Computed values

When an isolated sheet of SnSSe (space group No. 156) (3 layers) is calculated with PBE+D3(BJ), the cleavage energy is 0.3 J m-2.
When an isolated sheet of Bi$_{2}$SeTe$_{2}$ (space group No. 160) (1 layer) is calculated with PET-MAD-S 1.6+D3(BJ) (machine-learned potential), the cleavage energy is 0.4 J m-2.